When Ti4SiN3 (P63/mmc) is calculated with r2SCAN, the relative spread of the superconducting gap over the Fermi surface (r2SCAN, with any SOC correction) is 43 %, the intrinsic London penetration depth from r²SCAN, with any correction for spin-orbit coupling is 58 nm, the intrinsic coherence length ξ_0 (r²SCAN, SOC-corrected where applicable) is 54 nm, the product λ⟨ω²⟩ of EPC constant and mean square phonon frequency in r2SCAN, with any SOC correction is 1069 meV² and the r2SCAN logarithmically averaged phonon energy ħω_log, with the spin-orbit coupling correction if any is 32.0 meV. When AlB₂ (P6/mmm, No. 191) is calculated with r2SCAN, the relative spread of the superconducting gap over the Fermi surface (r2SCAN, with any SOC correction) is 98 %, the intrinsic London penetration depth from r²SCAN, with any correction for spin-orbit coupling is 26 nm, the intrinsic coherence length ξ_0 (r²SCAN, SOC-corrected where applicable) is 535 nm, the product λ⟨ω²⟩ of EPC constant and mean square phonon frequency in r2SCAN, with any SOC correction is 1621 meV² and the ω_ln is 47.4 meV. We ran r2SCAN on La2RhZn16 (R3m) and found that its relative spread of the superconducting gap over the Fermi surface (r2SCAN, with any SOC correction) is 12 %, its intrinsic London penetration depth from r²SCAN, with any correction for spin-orbit coupling is 76 nm, its intrinsic coherence length ξ_0 (r²SCAN, SOC-corrected where applicable) is 304 nm, its product λ⟨ω²⟩ of EPC constant and mean square phonon frequency in r2SCAN, with any SOC correction is 117 meV² and its ω_ln is 13.2 meV. When Sc₂YS₃ (P-3m1, No. 164) is calculated with r2SCAN, the relative spread of the superconducting gap over the Fermi surface (r2SCAN, with any SOC correction) is 52 %, the intrinsic London penetration depth from r²SCAN, with any correction for spin-orbit coupling is 43 nm, the intrinsic coherence length ξ_0 (r²SCAN, SOC-corrected where applicable) is 76 nm, the product λ⟨ω²⟩ of EPC constant and mean square phonon frequency in r2SCAN, with any SOC correction is 292 meV² and the r2SCAN logarithmically averaged phonon energy ħω_log, with the spin-orbit coupling correction if any is 15.6 meV. We ran r2SCAN on GaV₃C (Cmcm, No. 63) and found that its relative spread of the superconducting gap over the Fermi surface (r2SCAN, with any SOC correction) is 96 %, its intrinsic London penetration depth from r²SCAN, with any correction for spin-orbit coupling is 89 nm, its intrinsic coherence length ξ_0 (r²SCAN, SOC-corrected where applicable) is 126 nm, its product λ⟨ω²⟩ of EPC constant and mean square phonon frequency in r2SCAN, with any SOC correction is 445 meV² and its ω_ln is 22.2 meV. We ran r2SCAN on B31 RhGe and found that its relative spread of the superconducting gap over the Fermi surface (r2SCAN, with any SOC correction) is 69 %, its intrinsic London penetration depth from r²SCAN, with any correction for spin-orbit coupling is 60 nm, its intrinsic coherence length ξ_0 (r²SCAN, SOC-corrected where applicable) is 190 nm, its product λ⟨ω²⟩ of EPC constant and mean square phonon frequency in r2SCAN, with any SOC correction is 150 meV² and its r2SCAN logarithmically averaged phonon energy ħω_log, with the spin-orbit coupling correction if any is 11.1 meV. We ran r2SCAN on Zr₄SiC₂ (Cmcm, No. 63) and found that its relative spread of the superconducting gap over the Fermi surface (r2SCAN, with any SOC correction) is 48 %, its London penetration depth λ_L in the clean limit is 75 nm, its intrinsic coherence length ξ_0 (r²SCAN, SOC-corrected where applicable) is 392 nm, its product λ⟨ω²⟩ of EPC constant and mean square phonon frequency in r2SCAN, with any SOC correction is 562 meV² and its r2SCAN logarithmically averaged phonon energy ħω_log, with the spin-orbit coupling correction if any is 26.9 meV. When rock salt ScSe is calculated with r2SCAN, the relative spread of the superconducting gap over the Fermi surface (r2SCAN, with any SOC correction) is 62 %, the London penetration depth λ_L in the clean limit is 51 nm, the intrinsic coherence length ξ_0 (r²SCAN, SOC-corrected where applicable) is 31 nm and the r2SCAN logarithmically averaged phonon energy ħω_log, with the spin-orbit coupling correction if any is 8.0 meV. When zeta-Ti₄N₃ is calculated with r2SCAN, the relative spread of the superconducting gap over the Fermi surface (r2SCAN, with any SOC correction) is 52 %, the intrinsic London penetration depth from r²SCAN, with any correction for spin-orbit coupling is 67 nm, the intrinsic coherence length ξ_0 (r²SCAN, SOC-corrected where applicable) is 118 nm, the product λ⟨ω²⟩ of EPC constant and mean square phonon frequency in r2SCAN, with any SOC correction is 949 meV², the r2SCAN logarithmically averaged phonon energy ħω_log, with the spin-orbit coupling correction if any is 34.7 meV and the J_d (clean limit) is 19.2 MA/cm². We ran r2SCAN on ordered Zr₀.₂₅Ti₀.₇₅N (Cmmm, No. 65) and found that its relative spread of the superconducting gap over the Fermi surface (r2SCAN, with any SOC correction) is 35 %, its intrinsic London penetration depth from r²SCAN, with any correction for spin-orbit coupling is 37 nm, its intrinsic coherence length ξ_0 (r²SCAN, SOC-corrected where applicable) is 37 nm, its product λ⟨ω²⟩ of EPC constant and mean square phonon frequency in r2SCAN, with any SOC correction is 1206 meV² and its r2SCAN logarithmically averaged phonon energy ħω_log, with the spin-orbit coupling correction if any is 29.6 meV. When LaPd2Ga3 (P6/mmm) is calculated with r2SCAN, the relative spread of the superconducting gap over the Fermi surface (r2SCAN, with any SOC correction) is 98 %, the intrinsic London penetration depth from r²SCAN, with any correction for spin-orbit coupling is 43 nm, the intrinsic coherence length ξ_0 (r²SCAN, SOC-corrected where applicable) is 591 nm, the twice the first moment of the Eliashberg function α²F(ω) is 91.5 meV² and the r2SCAN logarithmically averaged phonon energy ħω_log, with the spin-orbit coupling correction if any is 11.8 meV. When Ti2CN (R-3m) is calculated with r2SCAN, the relative spread of the superconducting gap over the Fermi surface (r2SCAN, with any SOC correction) is 56 %, the intrinsic London penetration depth from r²SCAN, with any correction for spin-orbit coupling is 38 nm, the ξ_0 (clean limit) is 320 nm, the product λ⟨ω²⟩ of EPC constant and mean square phonon frequency in r2SCAN, with any SOC correction is 1208 meV² and the r2SCAN logarithmically averaged phonon energy ħω_log, with the spin-orbit coupling correction if any is 42.9 meV. We ran r2SCAN on AlB2-type NbB2 (P6/mmm) and found that its relative spread of the superconducting gap over the Fermi surface (r2SCAN, with any SOC correction) is 50 %, its intrinsic London penetration depth from r²SCAN, with any correction for spin-orbit coupling is 31 nm, its intrinsic coherence length ξ_0 (r²SCAN, SOC-corrected where applicable) is 53 nm, its product λ⟨ω²⟩ of EPC constant and mean square phonon frequency in r2SCAN, with any SOC correction is 1533 meV² and its r2SCAN logarithmically averaged phonon energy ħω_log, with the spin-orbit coupling correction if any is 30.1 meV. When Sc4Se3S (Cmmm) is calculated with r2SCAN, the relative spread of the superconducting gap over the Fermi surface (r2SCAN, with any SOC correction) is 76 %, the intrinsic London penetration depth from r²SCAN, with any correction for spin-orbit coupling is 69 nm, the intrinsic coherence length ξ_0 (r²SCAN, SOC-corrected where applicable) is 205 nm, the product λ⟨ω²⟩ of EPC constant and mean square phonon frequency in r2SCAN, with any SOC correction is 191 meV² and the r2SCAN logarithmically averaged phonon energy ħω_log, with the spin-orbit coupling correction if any is 15.3 meV. When La₃S₄ (I-43d, No. 220) is calculated with r2SCAN, the relative spread of the superconducting gap over the Fermi surface (r2SCAN, with any SOC correction) is 14 %, the intrinsic London penetration depth from r²SCAN, with any correction for spin-orbit coupling is 151 nm, the intrinsic coherence length ξ_0 (r²SCAN, SOC-corrected where applicable) is 5 nm, the product λ⟨ω²⟩ of EPC constant and mean square phonon frequency in r2SCAN, with any SOC correction is 360 meV² and the ω_ln is 11.7 meV. When Nb₄SiC₃ (P6₃/mmc, No. 194) is calculated with r2SCAN, the relative spread of the superconducting gap over the Fermi surface (r2SCAN, with any SOC correction) is 22 %, the intrinsic London penetration depth from r²SCAN, with any correction for spin-orbit coupling is 63 nm, the intrinsic coherence length ξ_0 (r²SCAN, SOC-corrected where applicable) is 31 nm, the product λ⟨ω²⟩ of EPC constant and mean square phonon frequency in r2SCAN, with any SOC correction is 1106 meV² and the ω_ln is 24.9 meV. We ran r2SCAN on Ru₂CaSiC (Cmcm, No. 63) and found that its relative spread of the superconducting gap over the Fermi surface (r2SCAN, with any SOC correction) is 74 %, its intrinsic London penetration depth from r²SCAN, with any correction for spin-orbit coupling is 72 nm, its intrinsic coherence length ξ_0 (r²SCAN, SOC-corrected where applicable) is 31 nm, its product λ⟨ω²⟩ of EPC constant and mean square phonon frequency in r2SCAN, with any SOC correction is 689 meV², its r2SCAN logarithmically averaged phonon energy ħω_log, with the spin-orbit coupling correction if any is 18.5 meV and its J_d (clean limit) is 63 MA/cm². We ran r2SCAN on Zr₃ON (R-3, No. 148) and found that its relative spread of the superconducting gap over the Fermi surface (r2SCAN, with any SOC correction) is 28 %, its intrinsic London penetration depth from r²SCAN, with any correction for spin-orbit coupling is 85 nm, its intrinsic coherence length ξ_0 (r²SCAN, SOC-corrected where applicable) is 46 nm, its product λ⟨ω²⟩ of EPC constant and mean square phonon frequency in r2SCAN, with any SOC correction is 680 meV² and its r2SCAN logarithmically averaged phonon energy ħω_log, with the spin-orbit coupling correction if any is 25.7 meV.